Computed values

formula & space group & method & result \\
\hline
Ca2Pt2Ga & Immm & r²SCAN & bulk resistivity times mean free path along the axis where the product is largest 29.7 ×10⁻¹⁶ Ω m² \\
Fe1 Se2 V1 & No. 115 & r2SCAN+rVV10 & bulk resistivity times mean free path along the axis where the product is largest 560 ×10⁻¹⁶ Ω m²; spin polarisation of the current -100 % \\
Mg5MoRh6 & Immm & r²SCAN & bulk resistivity times mean free path along the axis where the product is largest 21.1 ×10⁻¹⁶ Ω m² \\
Bi1 P1 Pd6 Sr2 & No. 59 & r²SCAN & bulk resistivity times mean free path along the axis where the product is largest 90.9 ×10⁻¹⁶ Ω m² \\
As1 Ca1 Ir1 & No. 63 & r²SCAN & bulk resistivity times mean free path along the axis where the product is largest 50.4 ×10⁻¹⁶ Ω m² \\
As1 Pd2 Y5 & No. 140 & r²SCAN & bulk resistivity times mean free path along the axis where the product is largest 38.2 ×10⁻¹⁶ Ω m² \\
In3 La3 Rh2 & No. 12 & r²SCAN & bulk resistivity times mean free path along the axis where the product is largest 37.6 ×10⁻¹⁶ Ω m² \\
Al1 Hf1 Pt2 & No. 194 & r²SCAN & bulk resistivity times mean free path along the axis where the product is largest 35.3 ×10⁻¹⁶ Ω m² \\
Ga1 Ir1 Sr4 & No. 15 & r²SCAN & bulk resistivity times mean free path along the axis where the product is largest 73.4 ×10⁻¹⁶ Ω m² \\
Al1 Pd5 Pt2 & No. 55 & r²SCAN & bulk resistivity times mean free path along the axis where the product is largest 12.6 ×10⁻¹⁶ Ω m² \\
Au6 Ba2 Bi1 Zn1 & No. 12 & r²SCAN & bulk resistivity times mean free path along the axis where the product is largest 57.9 ×10⁻¹⁶ Ω m² \\
Al2 Pd8 Zn1 & No. 71 & r²SCAN & bulk resistivity times mean free path along the axis where the product is largest 18.4 ×10⁻¹⁶ Ω m² \\
Hf1 Sc3 & No. 25 & r²SCAN & bulk resistivity times mean free path along the axis where the product is largest 39.7 ×10⁻¹⁶ Ω m² \\
BaCo2Al9 & P6/mmm & r²SCAN & bulk resistivity times mean free path along the axis where the product is largest 46.5 ×10⁻¹⁶ Ω m² \\
As1 Pd1 Y1 & No. 189 & r²SCAN & bulk resistivity times mean free path along the axis where the product is largest 174 ×10⁻¹⁶ Ω m² \\
Hf2 Pd3 Ti1 & No. 65 & r²SCAN & bulk resistivity times mean free path along the axis where the product is largest 13.3 ×10⁻¹⁶ Ω m² \\